Computed values

wurtzite GaN [P63mc], interstitial Fe, charge +3, 5 unpaired electrons by DFT (r2SCAN) -> minimum principal value of the onsite force-constant tensor Φ<sub>ii</sub> of the iron atom 13.6 eV/Å², middle eigenvalue of the on-site force-constant matrix of Fe 19.0 eV/Å², largest eigenvalue of the on-site force-constant matrix of Fe 19.0 eV/Å²